* BEt3 adsorbed on hydroxylated α-Al2O3(0001), with 15.3 bridging OH per nm², undissociated, 0.73 molecules/nm²: r2SCAN+rVV10 (remark: not checked against measurements) binding energy to the surface (negative if bound) -0.75 eV
* amorphous form of InGaZnO$_4$, Ga atom (with a share of the trapped electrons; neighbours O at 1.84, 1.91 and 1.91 Å; nearest metal In at 2.64 Å; 1.71 Å from the defect) at an O vacancy holding one H (charge -1; as H on metal; the missing O was bonded to 1 In, 1 Ga and 1 Zn; nearest metals In at 1.6 Å, Ga at 1.7 Å, Zn at 2.5 Å, Zn at 2.7 Å and Ga at 3.7 Å): r2SCAN ΔSCF (remark: not checked against measurements; a learned potential made the glass; metals trap two of the electrons, and in HSE06 such forms are almost never as stable as charge +1; without the cell's charged background, about 0.2 eV higher per unit of positive charge) Ga 2p BE shift vs. mean Ga BE of the defect-free film -0.14 eV